Calculated properties

Task: estimate the PBE result for Br4 Cs2 Zn1 [Pnma] (uniaxial [010] strain of +1.5%).
Answer: average electron effective mass 0.39 mₑ

Q: What does LDA give for SnSiO4 [C2] (+0.8% uniaxial strain along [010])?
A: The average electron effective mass is 0.72 mₑ.

Q: What does PBEsol give for CaSrSn2O6 [P4/mmm] (at 3 GPa)?
A: The average electron effective mass is 0.22 mₑ.

Q: What does PBE+D3(BJ) give for S3 Se1 Sn1 Zr1 [P3m1] (uniaxial [1-100] strain of -0.75%) (remark: doubtful)?
A: The average electron effective mass is 0.43 mₑ.

Task: estimate the r2SCAN result for KScSn2O6 [Amm2].
Answer: average electron effective mass 0.26 mₑ

Q: What does LDA give for O8 Si3 Zr1 [C2/m]?
A: The average electron effective mass is 1.19 mₑ.

Q: What does vdW-DF-C09 give for B1 Ga1 P2 [P3m1]?
A: The average electron effective mass is 0.31 mₑ.

Task: estimate the PW91 result for BaAl2ZrO6 [P4/mmm].
Answer: average electron effective mass 0.59 mₑ

Task: estimate the r²SCAN+D4 result for Cu2InGaO4 [P-6m2].
Answer: average electron effective mass 0.53 mₑ

Q: What does AM05 give for ordered RbCl<sub>0.5</sub>Br<sub>0.5</sub> [P4mm]?
A: The average electron effective mass is 0.35 mₑ.

Task: estimate the RPBE result for In2 N5 Sc2 Y1 [R-3m].
Answer: average electron effective mass 0.59 mₑ

Task: estimate the PBE result for ordered Sc<sub>0.75</sub>In<sub>0.25</sub>N [R-3m].
Answer: average electron effective mass 0.44 mₑ

Task: estimate the LDA result for ordered In<sub>0.375</sub>Ga<sub>0.625</sub>N [Pm].
Answer: average electron effective mass 0.11 mₑ

Task: estimate the vdW-DF-cx result for CrPO₅ [P4/n, tetragonal] (on the lattice of MoPO5).
Answer: average electron effective mass 1.90 mₑ

Task: estimate the PBEsol result for Al2 As4 B1 Ga1 [P-42m] (+1.2% isotropic strain within the (001) plane).
Answer: average electron effective mass 0.22 mₑ

Q: What does PBEsol give for W2Mo2S7Se [P3m1] (+2% biaxial strain in the (0001) plane, other dimensions held) (remark: doubtful: the gap is so narrow that the bands may be inverted)?
A: The average electron effective mass is 0.58 mₑ.

Q: What does r2SCAN give for paraelectric LiTaO<sub>3</sub> (pressurized to 4 GPa) (remark: doubtful)?
A: The average electron effective mass is 0.66 mₑ.

Q: What does PBEsol+U give for Cu1 Na1 O1 [I4/mmm] (-4.5% isotropic strain within the (100) plane)?
A: The average electron effective mass is 0.59 mₑ.

Q: What does LAK give for Hf1 K1 La1 O6 Ti1 [F-43m]?
A: The average electron effective mass is 0.72 mₑ.

Q: What does WC give for a 2D sheet of Se2 W1 (biaxial in-plane strain ε = -0.5%)?
A: The average electron effective mass is 0.33 mₑ.

Task: estimate the PBE+D3(BJ) result for Sn4S7Se [P3m1].
Answer: average electron effective mass 0.37 mₑ

Task: estimate the PBEsol result for Hf1 O6 Sr2 Ti1 [Amm2] (-0.8% isotropic strain within the (001) plane) (remark: doubtful).
Answer: average electron effective mass 2.24 mₑ

Task: estimate the PBE result for W2TeO9 [Imma] (Imma order with 67% unlike pairs).
Answer: average electron effective mass 0.52 mₑ

Q: What does PBE+D4 give for Ga3 In1 S2 Se2 [P3m1] (pressurized to 3 GPa)?
A: The average electron effective mass is 0.13 mₑ.

Task: estimate the r2SCAN result for Ba1 Hf1 O6 Sr1 Ti1 [Pmmm].
Answer: average electron effective mass 0.68 mₑ

Q: What does r²SCAN+D3(BJ) give for Ca2 O6 Ta1 Tl1 [P4/mmm] (remark: doubtful: the gap is so narrow that the bands may be inverted)?
A: The average electron effective mass is 0.48 mₑ.

Task: estimate the PBE+D3 result for cubic LaAlO<sub>3</sub> [Pm-3m] (uniaxially strained by +3% along [110], zero transverse strain).
Answer: average electron effective mass 0.56 mₑ

Task: estimate the LDA (VWN) result for Hf1 Pt1 S4 [P2/m] (remark: doubtful: the k-points may have missed a band edge, or a crossing of bands).
Answer: average electron effective mass 0.39 mₑ

Q: What does PBE+D3 give for Al1 B1 N2 [P-6m2]?
A: The average electron effective mass is 0.81 mₑ.

Q: What does PBEsol give for CdZnGe2O6 [R3]?
A: The average electron effective mass is 0.21 mₑ.

Q: What does PBE give for Cd2 O8 S1 Se1 [Pm] (-1% isotropic strain within the (001) plane)?
A: The average electron effective mass is 0.41 mₑ.

Task: estimate the PBE result for Ge3 N8 Si2 Sn1 [Pm].
Answer: average electron effective mass 0.29 mₑ